Formula, Symmetry, Case, Functional, Remark, Result
YBiSe3, P21/m, holes, r²SCAN + SOC, "The undoped crystal's own electrons and holes change the coefficient by 10 μV/K or more up to 10¹⁸ per cm³ at 900 K, and the second set's often at heavier doping and lower temperature too. Those values hang on the gap, and on giving electrons and holes the same relaxation time. r2SCAN usually makes a gap too narrow. HSE06 gives these bands a gap of 1.04 eV", Seebeck coefficient S at T = 900 K and doping concentration 1e+18 cm⁻³ 330 μV/K; Seebeck coefficient S at T = 900 K and doping concentration 1e+19 cm⁻³ 440 μV/K; Seebeck coefficient S at T = 900 K and doping concentration 1e+20 cm⁻³ 256 μV/K; Seebeck coefficient S at T = 900 K and doping concentration 1e+21 cm⁻³ 121 μV/K
AgRhS2O8, No. 12, n-type carriers, r²SCAN + SOC, -, Seebeck coefficient S at T = 300 K and doping concentration 1e+18 cm⁻³ -704 μV/K; Seebeck coefficient S at T = 300 K and doping concentration 1e+19 cm⁻³ -506 μV/K; Seebeck coefficient S at T = 300 K and doping concentration 1e+20 cm⁻³ -310 μV/K; Seebeck coefficient S at T = 300 K and doping concentration 1e+21 cm⁻³ -130 μV/K
MgSiAsP, No. 24, hole-type charge carriers, HSE06 + SOC, -, maximum power factor divided by relaxation time at 300 K 20 ×10¹⁰ W/(m K² s); maximum power factor divided by relaxation time at 600 K 44 ×10¹⁰ W/(m K² s); maximum power factor divided by relaxation time at 900 K 58 ×10¹⁰ W/(m K² s)
IrNiAgF6, No. 163, 600 K, r²SCAN+U, -, phonon frequency below which 50% of the heat is carried 46 cm-1; phonon frequency below which 90% of the heat is carried 146 cm-1
MgSnTeO6, P-31c, at 600 K, DFT (r2SCAN), -, median group velocity vg of the heat carriers in the most thermally resistive direction 2.0 km/s; median lifetime of the phonons responsible for heat conduction along the hardest heat-flow direction 4.8 ps
cubic CeO2, -, hole-type charge carriers, PBEsol on HSE06 bands, -, carrier drift mobility (300 K) 23 cm²/(V s); density-of-states-weighted mobility at 300 K 460 cm²/(V s); diffusion coefficient D at 300 K 0.59 cm²/s; momentum relaxation time at 300 K 18 fs; acoustic-mode share of the electrical resistance to the nearest 5 per cent 20; m*_cond(300 K) 1.4 m_0
LaPdIn, P-62m, -, DFT (r2SCAN), -, zero-point volume expansion 0.31 % of volume; volume V at T = 300 K 24.54 Å^3/atom; crystal density (300 K) 8.12 g/cm³; static bulk modulus 79 GPa; bulk modulus B at 0 K 79 GPa; bulk modulus B at 300 K 77 GPa
Bi2SeS2, R-3m, at 300 K, r²SCAN+rVV10, -, phonon frequency at 50% of cumulative κ_lat (grain size 100 nm) 40 cm-1; phonon frequency at 90% of cumulative κ_lat (grain size 100 nm) 111 cm-1
AlCaSr2O4F, No. 69, 300 K, DFT (r2SCAN), -, κ_lat 2.4 W/m-K; isotopically pure lattice thermal conductivity 2.4 W/m-K; lattice thermal conductivity κL for 100 nm grains 2.1 W/m-K; lattice thermal diffusivity αL 0.94 mm²/s; constant-volume heat capacity 2.50 MJ/(m³ K); anharmonic phonon linewidth as a percentage of phonon frequency (weighted by heat capacity) 4.0
GaY3C, No. 221, -, HSE06 + SOC, -, relaxation-time-normalized electrical conductivity of the undoped crystal at 300 K 12 ×10¹⁸ per Ω m s; relaxation-time-normalized electrical conductivity of the undoped crystal at 600 K 14 ×10¹⁸ per Ω m s; relaxation-time-normalized electrical conductivity of the undoped crystal at 900 K 19 ×10¹⁸ per Ω m s
TiVO3, R-3, -, r²SCAN+U, -, √⟨u²⟩ per Cartesian component for Ti at 0 K 0.039 Å; √⟨u²⟩ per Cartesian component for V at 0 K 0.038 Å; √⟨u²⟩ per Cartesian component for O at 0 K 0.053 Å
ZnHgS2, No. 31, -, DFT (r2SCAN), -, electron Fröhlich parameter αe 0.598; polaronic binding energy of a conduction electron 16 meV; electron polaron mass 0.14 m_0; hole–LO-phonon Fröhlich coupling αh 1.26; hole polaron binding energy 35 meV; mean longitudinal optical phonon energy 26 meV